a-SiO2 (4.1 OH/nm²), CF3C2H4SH adsorbed, 1.45 nm² cell | HSE06-D3(BJ)//r2SCAN+rVV10 (remark: not checked against measurements; one patch of a glass that a learned potential made; the slab has a lower form) | molecular adsorption energy, E(surface + molecule) − E(surface) − E(molecule): -0.76 eV
bare W(110), Mo(CO)6 adsorbed on a full inhibitor layer of trimethoxy(propyl)silane (bound by Si(nPr)(OMe)3 → SiC5H13O2* + CH2O* + ½ H2; 2.0 per nm²), less one molecule per cell,, 1.48 nm² cell | r2SCAN+rVV10 (remark: not checked against measurements; the reference layer relaxed to a lower form) | molecular adsorption energy, E(surface + molecule) − E(surface) − E(molecule): -0.80 eV
a-Al2O3 (7.2 OH/nm²), bis(ethylcyclopentadienyl)ruthenium adsorbed, 1.11 nm² cell | ωB97M-V//r2SCAN+rVV10 (remark: not checked against measurements; includes a surface proton's move; one patch of a glass that a learned potential made; the slab has a lower form) | molecular adsorption energy, E(surface + molecule) − E(surface) − E(molecule): -1.24 eV
bare ruthenium(0001), dicarbonyl(cyclopentadienyl)cobalt adsorbed on a full inhibitor layer of butanethiol (bound by BuSH → C4H9S* + ½ H2; 5.7 per nm²), 1.57 nm² cell | optB88-vdW//r2SCAN+rVV10 (remark: not checked against measurements) | molecular adsorption energy, E(surface + molecule) − E(surface) − E(molecule): -0.52 eV
a-Si3N4 with 4.3 NH2/nm² and 4.3 NH/nm², ethanethiol adsorbed, 1.16 nm² cell | rev-vdW-DF2//r2SCAN+rVV10 (remark: not checked against measurements; one patch of a glass that a learned potential made; the slab has a lower form) | molecular adsorption energy, E(surface + molecule) − E(surface) − E(molecule): -0.62 eV